Computed values

Compound, Symmetry, System, Theory, Remark, Mean electron mass [m_e]
KLaTi2O6, I-42m, -, r²SCAN, doubtful, 1.13
HfSi4C5, "I-4, No. 82", -, PBE, -, 1.42
Li2TaNbO6, C2, -, MS2, doubtful, 4.44
GaB2N2P, P3m1, at 4 GPa, PBEsol, -, 0.42
HfPtS2Se2, -, "sheet, in-plane strain: +0.8%, biaxial", PBEsol, -, 0.42
SnSi5Ge6, "C2, No. 5", "ε_biax = +2% in the (010) plane, all other strains zero", PBEsol, doubtful: the gap is so narrow that the bands may be inverted, 0.27
vacancy-ordered double perovskite Cs2TeCl6, -, "uniaxial [110] strain of -1.5%, laterally clamped", PBEsol, doubtful, 0.60
alpha-NaS, P-62m, +1% uniaxial strain along [11-20], PBEsol, -, 0.35
Li3Al2NiO6, C2/m, -, PBEsol, doubtful, 4.18
fluorite-type HgF2, -, under 2.5 GPa, PBEsol, -, 0.27
SnZrSe4 (tin zirconium selenide), "I-4, No. 82", +2% biaxial strain parallel to (001), PBE, -, 0.70
Mo4SSe7, "Pm, No. 6", -, GFN1-xTB (tight binding), doubtful: it relaxed to a cell whose proportions differ from the given one's by over 8%, 1.00